Calculated properties

When conduction electrons in monoclinic MgB2F8 (space group C2/m) is calculated with r2SCAN + spin-orbit coupling, the thermoelectric power at 900 K and a carrier density of 1e+18 cm⁻³ is -577 μV/K, the thermoelectric power at 900 K and a carrier density of 1e+19 cm⁻³ is -380 μV/K and the thermoelectric power at 900 K and a carrier density of 1e+20 cm⁻³ is -191 μV/K.
We ran r2SCAN + spin-orbit coupling on conduction electrons in triclinic Ag2S2O7 (space group P-1) and found that its thermoelectric power at 900 K and a carrier density of 1e+18 cm⁻³ is -549 μV/K, its thermoelectric power at 900 K and a carrier density of 1e+19 cm⁻³ is -352 μV/K and its thermoelectric power at 900 K and a carrier density of 1e+20 cm⁻³ is -168 μV/K.
When electrons in Pb2O3 (space group P21/c) is calculated with HSE06 + spin-orbit coupling, the thermoelectric power at 900 K and a carrier density of 1e+18 cm⁻³ is -707 μV/K, the thermoelectric power at 900 K and a carrier density of 1e+19 cm⁻³ is -508 μV/K, the thermoelectric power at 900 K and a carrier density of 1e+20 cm⁻³ is -310 μV/K and the thermoelectric power at 900 K and a carrier density of 1e+21 cm⁻³ is -115 μV/K.
We ran r2SCAN + spin-orbit coupling on holes in Cu2TiTe3 (space group C2/m) (remark: The undoped crystal's own electrons and holes change the coefficient by 10 μV/K or more up to 10²⁰ per cm³ at 300 K, up to 10²⁰ at 600 K and up to 10²⁰ at 900 K, and the second set's often at heavier doping and lower temperature too. Those values hang on the overlap, and on giving electrons and holes the same relaxation time. r2SCAN can close a real gap. HSE06 gives these bands a gap of 0.32 eV) and found that its thermoelectric power at 900 K and a carrier density of 1e+18 cm⁻³ is 31 μV/K, its thermoelectric power at 900 K and a carrier density of 1e+19 cm⁻³ is 34 μV/K, its thermoelectric power at 900 K and a carrier density of 1e+20 cm⁻³ is 60 μV/K and its thermoelectric power at 900 K and a carrier density of 1e+21 cm⁻³ is 88 μV/K.
We ran r2SCAN + spin-orbit coupling on conduction electrons in orthorhombic AlCuSeS (space group I2_12_12_1) and found that its thermoelectric power at 900 K and a carrier density of 1e+18 cm⁻³ is -490 μV/K, its thermoelectric power at 900 K and a carrier density of 1e+19 cm⁻³ is -300 μV/K and its thermoelectric power at 900 K and a carrier density of 1e+20 cm⁻³ is -155 μV/K.
When conduction electrons in rock-salt HfC is calculated with HSE06 + spin-orbit coupling, the thermoelectric power at 900 K and a carrier density of 1e+18 cm⁻³ is -23 μV/K, the thermoelectric power at 900 K and a carrier density of 1e+19 cm⁻³ is -23 μV/K, the thermoelectric power at 900 K and a carrier density of 1e+20 cm⁻³ is -23 μV/K and the thermoelectric power at 900 K and a carrier density of 1e+21 cm⁻³ is -24 μV/K.
We ran HSE06 + spin-orbit coupling on holes in perovskite MgKF3 (space group Pm-3m) and found that its thermoelectric power at 900 K and a carrier density of 1e+18 cm⁻³ is 906 μV/K, its thermoelectric power at 900 K and a carrier density of 1e+19 cm⁻³ is 708 μV/K, its thermoelectric power at 900 K and a carrier density of 1e+20 cm⁻³ is 510 μV/K and its thermoelectric power at 900 K and a carrier density of 1e+21 cm⁻³ is 312 μV/K.
When holes in rhombohedral GaAlB2O6 (space group R-3) is calculated with r2SCAN + spin-orbit coupling, the thermoelectric power at 900 K and a carrier density of 1e+18 cm⁻³ is 870 μV/K, the thermoelectric power at 900 K and a carrier density of 1e+19 cm⁻³ is 672 μV/K, the thermoelectric power at 900 K and a carrier density of 1e+20 cm⁻³ is 474 μV/K and the thermoelectric power at 900 K and a carrier density of 1e+21 cm⁻³ is 280 μV/K.
We ran HSE06 + spin-orbit coupling on holes in monoclinic Cs2H6TeO6Cl2 (space group P2_1/c) (remark: The holes are so heavy that they may hop rather than move in bands, which the calculation assumes) and found that its thermoelectric power at 900 K and a carrier density of 1e+18 cm⁻³ is 841 μV/K, its thermoelectric power at 900 K and a carrier density of 1e+19 cm⁻³ is 643 μV/K, its thermoelectric power at 900 K and a carrier density of 1e+20 cm⁻³ is 444 μV/K and its thermoelectric power at 900 K and a carrier density of 1e+21 cm⁻³ is 245 μV/K.
When holes in hexagonal intermetallic TbAuSn (space group P6_3mc) is calculated with HSE06 hybrid DFT, the thermoelectric power at 900 K and a carrier density of 1e+18 cm⁻³ is -19 μV/K, the thermoelectric power at 900 K and a carrier density of 1e+19 cm⁻³ is -19 μV/K, the thermoelectric power at 900 K and a carrier density of 1e+20 cm⁻³ is -12 μV/K and the thermoelectric power at 900 K and a carrier density of 1e+21 cm⁻³ is 22 μV/K.
When holes in LaCuMg2S4 (space group Cmcm) is calculated with HSE06 + spin-orbit coupling, the thermoelectric power at 900 K and a carrier density of 1e+18 cm⁻³ is 694 μV/K, the thermoelectric power at 900 K and a carrier density of 1e+19 cm⁻³ is 496 μV/K, the thermoelectric power at 900 K and a carrier density of 1e+20 cm⁻³ is 301 μV/K and the thermoelectric power at 900 K and a carrier density of 1e+21 cm⁻³ is 133 μV/K.
We ran r2SCAN + spin-orbit coupling on conduction electrons in orthorhombic vanadium oxide (V2O5) (space group Pnma) and found that its thermoelectric power at 900 K and a carrier density of 1e+18 cm⁻³ is -797 μV/K, its thermoelectric power at 900 K and a carrier density of 1e+19 cm⁻³ is -599 μV/K, its thermoelectric power at 900 K and a carrier density of 1e+20 cm⁻³ is -401 μV/K and its thermoelectric power at 900 K and a carrier density of 1e+21 cm⁻³ is -203 μV/K.
When conduction electrons in tetragonal YbClF (space group P4/nmm) is calculated with HSE06 + spin-orbit coupling, the thermoelectric power at 900 K and a carrier density of 1e+18 cm⁻³ is -564 μV/K, the thermoelectric power at 900 K and a carrier density of 1e+19 cm⁻³ is -368 μV/K and the thermoelectric power at 900 K and a carrier density of 1e+20 cm⁻³ is -186 μV/K.
When holes in rhombohedral thallium holmium sulfide (TlHoS2) (space group R-3m) is calculated with r2SCAN + spin-orbit coupling, the thermoelectric power at 900 K and a carrier density of 1e+18 cm⁻³ is 526 μV/K, the thermoelectric power at 900 K and a carrier density of 1e+19 cm⁻³ is 330 μV/K and the thermoelectric power at 900 K and a carrier density of 1e+20 cm⁻³ is 153 μV/K.
When holes in rhombohedral gold indium oxide (AuInO2) (space group R-3m) is calculated with r2SCAN + spin-orbit coupling (remark: The undoped crystal's own electrons and holes change the coefficient by 10 μV/K or more up to 10¹⁸ per cm³ at 300 K, up to 10²⁰ at 600 K and up to 10²⁰ at 900 K, and the second set's often at heavier doping and lower temperature too. Those values hang on the gap, and on giving electrons and holes the same relaxation time. r2SCAN usually makes a gap too narrow. HSE06 gives these bands a gap of 0.95 eV), the thermoelectric power at 900 K and a carrier density of 1e+18 cm⁻³ is 14 μV/K, the thermoelectric power at 900 K and a carrier density of 1e+19 cm⁻³ is 35 μV/K, the thermoelectric power at 900 K and a carrier density of 1e+20 cm⁻³ is 205 μV/K and the thermoelectric power at 900 K and a carrier density of 1e+21 cm⁻³ is 216 μV/K.
We ran HSE06 + spin-orbit coupling on holes in monoclinic Ba(ClO3)2·H2O (space group C2/c) (remark: The holes are so heavy that they may hop rather than move in bands, which the calculation assumes) and found that its thermoelectric power at 900 K and a carrier density of 1e+18 cm⁻³ is 850 μV/K, its thermoelectric power at 900 K and a carrier density of 1e+19 cm⁻³ is 651 μV/K, its thermoelectric power at 900 K and a carrier density of 1e+20 cm⁻³ is 453 μV/K and its thermoelectric power at 900 K and a carrier density of 1e+21 cm⁻³ is 254 μV/K.
When conduction electrons in triclinic copper tungsten oxide (Cu2WO4) (space group P-1) is calculated with r2SCAN + spin-orbit coupling (remark: The undoped crystal's own electrons and holes change the coefficient by 10 μV/K or more up to 10¹⁸ per cm³ at 900 K, and the second set's often at heavier doping and lower temperature too. Those values hang on the gap, and on giving electrons and holes the same relaxation time. r2SCAN usually makes a gap too narrow. HSE06 gives these bands a gap of 2.29 eV), the thermoelectric power at 900 K and a carrier density of 1e+18 cm⁻³ is -637 μV/K, the thermoelectric power at 900 K and a carrier density of 1e+19 cm⁻³ is -595 μV/K, the thermoelectric power at 900 K and a carrier density of 1e+20 cm⁻³ is -400 μV/K and the thermoelectric power at 900 K and a carrier density of 1e+21 cm⁻³ is -200 μV/K.
When conduction electrons in trigonal silver scandium indium oxide (Ag2ScInO4) (space group P-3m1) is calculated with r2SCAN + spin-orbit coupling, the thermoelectric power at 900 K and a carrier density of 1e+18 cm⁻³ is -517 μV/K, the thermoelectric power at 900 K and a carrier density of 1e+19 cm⁻³ is -325 μV/K and the thermoelectric power at 900 K and a carrier density of 1e+20 cm⁻³ is -145 μV/K.
When holes in monoclinic bismuth indium sulfide (BiInS2) (space group C2/m) is calculated with r2SCAN + spin-orbit coupling (remark: The undoped crystal's own electrons and holes change the coefficient by 10 μV/K or more up to 10²⁰ per cm³ at 300 K, up to 10²⁰ at 600 K and up to 10²⁰ at 900 K, and the second set's often at heavier doping and lower temperature too. Those values hang on the overlap, and on giving electrons and holes the same relaxation time. r2SCAN can close a real gap. HSE06 gives these bands no gap), the thermoelectric power at 900 K and a carrier density of 1e+18 cm⁻³ is 13 μV/K, the thermoelectric power at 900 K and a carrier density of 1e+19 cm⁻³ is 14 μV/K, the thermoelectric power at 900 K and a carrier density of 1e+20 cm⁻³ is 23 μV/K and the thermoelectric power at 900 K and a carrier density of 1e+21 cm⁻³ is 21 μV/K.
We ran r2SCAN + spin-orbit coupling on conduction electrons in tetragonal ZnCa2SbN (space group P4/mmm) (remark: The undoped crystal's own electrons and holes change the coefficient by 10 μV/K or more up to 10²⁰ per cm³ at 300 K, up to 10²⁰ at 600 K and up to 10²¹ at 900 K, and the second set's often at heavier doping and lower temperature too. Those values, of which some even have their sign reversed, hang on the overlap, and on giving electrons and holes the same relaxation time. r2SCAN can close a real gap. HSE06 gives these bands no gap) and found that its thermoelectric power at 900 K and a carrier density of 1e+18 cm⁻³ is 23 μV/K, its thermoelectric power at 900 K and a carrier density of 1e+19 cm⁻³ is 23 μV/K, its thermoelectric power at 900 K and a carrier density of 1e+20 cm⁻³ is 19 μV/K and its thermoelectric power at 900 K and a carrier density of 1e+21 cm⁻³ is -44 μV/K.
We ran r2SCAN + spin-orbit coupling on holes in CaBi4S7 (space group Cm) (remark: The undoped crystal's own electrons and holes change the coefficient by 10 μV/K or more up to 10¹⁹ per cm³ at 900 K, and the second set's often at heavier doping and lower temperature too. Those values, of which some even have their sign reversed, hang on the gap, and on giving electrons and holes the same relaxation time. r2SCAN usually makes a gap too narrow. HSE06 gives these bands a gap of 1.00 eV) and found that its thermoelectric power at 900 K and a carrier density of 1e+18 cm⁻³ is -33 μV/K, its thermoelectric power at 900 K and a carrier density of 1e+19 cm⁻³ is 457 μV/K, its thermoelectric power at 900 K and a carrier density of 1e+20 cm⁻³ is 302 μV/K and its thermoelectric power at 900 K and a carrier density of 1e+21 cm⁻³ is 131 μV/K.
When electrons in MgAl2S4 (space group Pnma) is calculated with HSE06 + spin-orbit coupling, the thermoelectric power at 900 K and a carrier density of 1e+18 cm⁻³ is -646 μV/K, the thermoelectric power at 900 K and a carrier density of 1e+19 cm⁻³ is -448 μV/K, the thermoelectric power at 900 K and a carrier density of 1e+20 cm⁻³ is -253 μV/K and the thermoelectric power at 900 K and a carrier density of 1e+21 cm⁻³ is -95 μV/K.
We ran r2SCAN + spin-orbit coupling on holes in monoclinic FeGeS (space group P2_1/c) (remark: The undoped crystal's own electrons and holes change the coefficient by 10 μV/K or more up to 10¹⁹ per cm³ at 600 K and up to 10²⁰ at 900 K, and the second set's often at heavier doping and lower temperature too. Those values, of which some even have their sign reversed, hang on the gap, and on giving electrons and holes the same relaxation time. r2SCAN usually makes a gap too narrow) and found that its thermoelectric power at 900 K and a carrier density of 1e+18 cm⁻³ is -149 μV/K, its thermoelectric power at 900 K and a carrier density of 1e+19 cm⁻³ is -123 μV/K, its thermoelectric power at 900 K and a carrier density of 1e+20 cm⁻³ is 141 μV/K and its thermoelectric power at 900 K and a carrier density of 1e+21 cm⁻³ is 262 μV/K.
When conduction electrons in T-NbYO4 is calculated with r2SCAN + spin-orbit coupling, the thermoelectric power at 900 K and a carrier density of 1e+18 cm⁻³ is -832 μV/K, the thermoelectric power at 900 K and a carrier density of 1e+19 cm⁻³ is -633 μV/K, the thermoelectric power at 900 K and a carrier density of 1e+20 cm⁻³ is -435 μV/K and the thermoelectric power at 900 K and a carrier density of 1e+21 cm⁻³ is -237 μV/K.